Calculated properties

crystal; space group; theory; remark; Pugh's ratio B/G; longitudinal elastic wave velocity (vl) [km/s]; shear sound velocity [km/s]; Debye sound velocity vD [km/s]; ΘD [K]; lower limit of lattice thermal conductivity [W/m-K]
AlVO3; #1; r2SCAN+U; -; 1.84; 8.41; 4.72; 5.25; 719; 2.1
SrYCr2O8; #22; r2SCAN+U; -; 2.97; 6.19; 2.98; 3.35; 414; 1.2
Y5CN4; R-3m; r²SCAN; metallic, and in good metals electrons carry most of the heat; 1.43; 7.37; 4.43; 4.90; 591; 1.5
MgIr3In2; #123; r²SCAN; metallic, and in good metals electrons carry most of the heat; 2.13; 4.61; 2.48; 2.77; 326; 0.84
Zr4MnPd; #124; r²SCAN; metallic, and in good metals electrons carry most of the heat; 5.37; 4.31; 1.66; 1.89; 206; 0.57
NdTe2Se; Cmcm; r2SCAN+rVV10; metallic, and in good metals electrons carry most of the heat; 1.79; 3.53; 2.00; 2.22; 215; 0.44
Nb2V2W3; #12; r²SCAN; metallic, and in good metals electrons carry most of the heat; 3.68; 4.99; 2.23; 2.51; 299; 0.84
C24H20N2O6; #2; r2SCAN+rVV10; -; 2.33; 3.72; 1.94; 2.18; 310; 0.97
Fe2Zn3; #139; r²SCAN; metallic, and in good metals electrons carry most of the heat; 2.71; 4.82; 2.39; 2.69; 341; 0.97
NaCuPO4; #19; r²SCAN; -; 1.36; 5.28; 3.22; 3.56; 464; 1.3
Sc4Rh; #87; r²SCAN; metallic, and in good metals electrons carry most of the heat; 2.69; 4.89; 2.44; 2.74; 292; 0.70
Ca2NiIr3; R-3m; r²SCAN; metallic, and in good metals electrons carry most of the heat; 2.38; 4.64; 2.41; 2.69; 312; 0.79
BaZn2; Imma; r²SCAN; metallic, and in good metals electrons carry most of the heat; 3.60; 2.73; 1.23; 1.39; 140; 0.33
Zr2CSe; R3m; r²SCAN; metallic, and in good metals electrons carry most of the heat; 1.42; 6.70; 4.04; 4.47; 523; 1.3
Ta6RuGa; #200; r²SCAN; metallic, and in good metals electrons carry most of the heat; 2.14; 4.81; 2.58; 2.88; 334; 0.84
BaBiAs2; #12; r2SCAN+rVV10; -; 1.63; 3.13; 1.82; 2.02; 192; 0.39